DFT results

Crystal  Symmetry  System  Functional  Remark  Surface energy [J/m^2]
beryllium cadmium zinc telluride BeCdZnTe₃  P3m1  (11-20)-oriented surface, 4.3 Å slab  PET-MAD-S 1.6 (machine-learned potential)  -  0.2
CdZn3S3Se  Cm  (010) surface, 9.8 Å film  HSE06 hybrid DFT  -  0.4
Ni-Ti compound NiTi  Pnma  (010)-oriented surface, 4.1 Å slab  r2SCAN+rVV10  -  2.5
Pt-Ga-Sn compound Pt₇Ga₂Sn  I4/mmm  (100)-oriented surface, 4.0 Å slab  LDA (VWN)  doubtful: it includes the strain energy of another functional's geometry  1.9
hafnium zirconium nitride HfZr₃N₂  Amm2  (010)-oriented surface, 11.4 Å slab  HSEsol  doubtful: it includes the strain energy of another functional's geometry  2.4
lanthanum nickel arsenide LaNiAs₂  P4/nmm  (100)-oriented surface, 5.9 Å slab  HSE06 hybrid DFT  doubtful: it includes the strain energy of another functional's geometry  1.0
V-Co compound VCo₃  R-3m  (0001)-oriented surface, 8.0 Å slab  PET-OMat-S (machine-learned potential)  -  2.5
LuPd2Si  Pnma  (100) surface, 7.1 Å film  DFT (PBEsol)  -  2.0
yttrium zirconium nitride Y₂Zr₂N₃  C2/m  (001)-oriented surface, 11.1 Å slab  r2SCAN meta-GGA  -  1.8
W-Ru-Ir compound W₃RuIr₂  P4/mmm  (110)-oriented surface, 7.8 Å slab  DFT (PBEsol)  -  3.7
NbPt2  Immm  (110) surface, 9.1 Å film  HSE06 hybrid DFT  doubtful: it includes the strain energy of another functional's geometry  2.0
Pb₂SeTe  I4₁/amd  (100)-oriented surface, 9.4 Å slab  r2SCAN meta-GGA  -  0.2
Y2Pt2In3  C2/m  (001) surface, 6.8 Å film  PET-MAD-S 1.6 (machine-learned potential)  -  1.1
In₃GaAsSb₃  R3m  (11-20)-oriented surface, 8.9 Å slab  r2SCAN+D3(BJ)  doubtful: it includes the strain energy of another functional's geometry  0.6
Co-Ni compound CoNi₅  P4/mmm  (101)-oriented surface, 9.5 Å slab  HSE06 hybrid DFT  doubtful: it includes the strain energy of another functional's geometry  1.5
molybdenum platinum carbide Mo₂PtC  P-3m1  (10-10)-oriented surface, 5.0 Å slab  HSE06 hybrid DFT  doubtful: it includes the strain energy of another functional's geometry  2.3